First-principles data

formula; theory; lowest swap energy with the first subsurface layer [eV]
Pt3Sn/Ru(0001), 150 °C; RPBE; 1.20